First-principles data

Sc5SeS5 (No. 12) by r2SCAN+rVV10 → density 3.61 g/cm^3, energy relative to competing phases 43 meV per atom, cohesive energy 5.70 eV per atom, N(EF) 0.36 per eV per atom
Hf6Ta3Sn4C6 (hafnium tantalum tin carbide) (No. 194) by r2SCAN → G-modulus 102 GPa, modulus of elasticity 252 GPa
Li4Hg16Zn13Mn2Se32 (No. 35) by r2SCAN+rVV10 → heat of formation -0.54 eV per atom
Y3PdCu (R3) by revTPSS → magnetic moment 0.00 μB/atom
PbZrO4 (lead zirconium oxide) (No. 13), (110) surface plane by r2SCAN → surface energy σ 1.16 J/m²
ordered Cd0.5Zn0.5Te (No. 122) by HSE06 → calculated minimum vertical gap between the valence and conduction bands 1.79 eV, calculated band gap including spin-orbit coupling 1.49 eV
intermetallic CoPd4Pt2Cu (No. 123), H in an interstitial position by r2SCAN → binding energy of a single interstitial H atom 0.08 eV, V(host + one H atom) − V(host) 2.3 Å³, change in total cell magnetisation on addition of one hydrogen atom -0.62 μ_B, decrease in total magnetic moment on adding one H atom 0.62 μ_B
FeSi-type PtGa by r2SCAN → G-modulus 62 GPa, modulus of elasticity 169 GPa
Fe3Pd8 (C2/m), (113) surface by r2SCAN → H adsorption energy (r2SCAN) -0.55 eV, O adsorption energy (r2SCAN) 0.53 eV, r2SCAN adsorption energy of H relative to that of O -1.08 eV
H2SiCO (No. 36) by r2SCAN+rVV10 → heat of formation -1.07 eV per atom
Hf2Zr3TaC3N3 (No. 10), (31-1) surface plane by PBEsol → surface energy σ 1.79 J/m²
Y2SeS2 (No. 15) by r2SCAN+rVV10 → incompressibility 74 GPa